Computed values

ZnInGaO₄ (space group R3m), vanadium-for-Zn substitution, ordered approximant, q = +1 defect with 2 unpaired e⁻, 1E20 defects/cc, free-carrier scattering not included by HSE06 (partly with r2SCAN force constants) + T-matrix and Boltzmann transport (remark: the same calculation in r2SCAN missed its lab check on dopants that give free carriers; leaves out scattering by the defect's spin or reorientation; the real, disordered material conducts heat much less well) -> average defect scattering rate of 0.5 THz phonons from mass contrast alone 0.00024 ns⁻¹, average defect scattering rate of 1 THz phonons from mass contrast alone 0.0041 ns⁻¹, average defect scattering rate of 1.5 THz phonons from mass contrast alone 0.024 ns⁻¹, average defect scattering rate of 2 THz phonons from mass contrast alone 0.087 ns⁻¹, average defect scattering rate of 3 THz phonons from mass contrast alone 1.0 ns⁻¹, average defect scattering rate of 4 THz phonons from mass contrast alone 4.5 ns⁻¹
4H-SiC (space group P6₃mc), Ag-for-Si substitution (Ag_Si), 4H, Si(h) site, charge state -1, 2 unpaired electrons, free-carrier scattering neglected, defect concentration 1×10²⁰ cm⁻³ by PBEsol (partly with r2SCAN force constants) + T-matrix and Boltzmann transport (remark: the same calculation in r2SCAN missed its lab check on dopants that give free carriers; leaves out scattering by the defect's spin or reorientation; rough, as its electronic state depends on the k-points; the force constants are rough; sensitive to a small gap between the defect's levels) -> average defect scattering rate of 2 THz phonons from mass contrast alone 0.85 ns⁻¹, average defect scattering rate of 3 THz phonons from mass contrast alone 6.6 ns⁻¹, average defect scattering rate of 4 THz phonons from mass contrast alone 45 ns⁻¹, average defect scattering rate of 6 THz phonons from mass contrast alone 290 ns⁻¹, average defect scattering rate of 8 THz phonons from mass contrast alone 73 ns⁻¹, average defect scattering rate of 12 THz phonons from mass contrast alone 61 ns⁻¹
ZnSe, Ga-for-Zn substitution (Ga_Zn), q = +1, defect density 1×10²⁰ cm⁻³, without phonon-carrier scattering by PBEsol (partly with r2SCAN force constants) + T-matrix and Boltzmann transport (remark: the same calculation in r2SCAN missed its lab check on dopants that give free carriers) -> average defect scattering rate of 0.5 THz phonons from mass contrast alone 9.1e-05 ns⁻¹, average defect scattering rate of 1 THz phonons from mass contrast alone 0.0022 ns⁻¹, average defect scattering rate of 1.5 THz phonons from mass contrast alone 0.031 ns⁻¹, average defect scattering rate of 2 THz phonons from mass contrast alone 0.20 ns⁻¹, average defect scattering rate of 3 THz phonons from mass contrast alone 0.14 ns⁻¹
MgO, Pd-for-Mg substitution (Pd_Mg), neutral defect with 2 unpaired electrons, concentration 1 × 10²⁰ cm⁻³ by HSE06 (partly with r2SCAN force constants) + T-matrix and Boltzmann transport (remark: the same calculation in r2SCAN missed its lab check; leaves out scattering by the defect's spin or reorientation) -> average defect scattering rate of 2 THz phonons from mass contrast alone 1.6 ns⁻¹, average defect scattering rate of 3 THz phonons from mass contrast alone 18 ns⁻¹, average defect scattering rate of 4 THz phonons from mass contrast alone 230 ns⁻¹, average defect scattering rate of 6 THz phonons from mass contrast alone 81 ns⁻¹, average defect scattering rate of 8 THz phonons from mass contrast alone 30 ns⁻¹, average defect scattering rate of 12 THz phonons from mass contrast alone 21 ns⁻¹
zinc-blende InAs (space group F-43m), La on In's site, neutral, 1e20 defects/cm³ by r2SCAN + T-matrix and Boltzmann transport (remark: this method missed its lab check; the host's gap nearly or wholly closes in this functional) -> average defect scattering rate of 0.5 THz phonons from mass contrast alone 0.0030 ns⁻¹, average defect scattering rate of 1 THz phonons from mass contrast alone 0.10 ns⁻¹, average defect scattering rate of 1.5 THz phonons from mass contrast alone 2.4 ns⁻¹, average defect scattering rate of 2 THz phonons from mass contrast alone 1.6 ns⁻¹
C (space group Fd-3m), Co on C's site, charge -2, 3 unpaired electrons, no free-carrier scattering, 1e20 defects/cm³ by PBEsol (partly with r2SCAN force constants) + T-matrix and Boltzmann transport (remark: the same calculation in r2SCAN missed its lab check on dopants that give free carriers; leaves out scattering by the defect's spin or reorientation; from a small supercell, whose images affect the defect strongly) -> average defect scattering rate of 4 THz phonons from mass contrast alone 0.89 ns⁻¹, average defect scattering rate of 6 THz phonons from mass contrast alone 6.9 ns⁻¹, average defect scattering rate of 8 THz phonons from mass contrast alone 49 ns⁻¹, average defect scattering rate of 12 THz phonons from mass contrast alone 310 ns⁻¹, average defect scattering rate of 16 THz phonons from mass contrast alone 80 ns⁻¹, average defect scattering rate of 24 THz phonons from mass contrast alone 77 ns⁻¹
alpha-BeO, La-for-Be substitution (La_Be), q = +1, defect density 1×10²⁰ cm⁻³, without phonon-carrier scattering by HSE06 (partly with r2SCAN force constants) + T-matrix and Boltzmann transport (remark: the same calculation in r2SCAN missed its lab check on dopants that give free carriers) -> average defect scattering rate of 3 THz phonons from mass contrast alone 41 ns⁻¹, average defect scattering rate of 4 THz phonons from mass contrast alone 690 ns⁻¹, average defect scattering rate of 6 THz phonons from mass contrast alone 110 ns⁻¹, average defect scattering rate of 8 THz phonons from mass contrast alone 55 ns⁻¹, average defect scattering rate of 12 THz phonons from mass contrast alone 48 ns⁻¹, average defect scattering rate of 16 THz phonons from mass contrast alone 67 ns⁻¹
β-Ga₂O₃ (space group C2/m), Fe-for-Ga substitution (Fe_Ga), Ga octahedral site, q=+1, 2 unpaired spins, no phonon scattering by free carriers, 1E20 cm-3 by PBEsol (partly with r2SCAN force constants) + T-matrix and Boltzmann transport (remark: the same calculation in r2SCAN missed its lab check on dopants that give free carriers; leaves out scattering by the defect's spin or reorientation; the change in the bonds probably reaches beyond the atoms calculated; the longest shear waves are probably too slow; sensitive to a small gap between the defect's levels) -> average defect scattering rate of 1 THz phonons from mass contrast alone 0.0036 ns⁻¹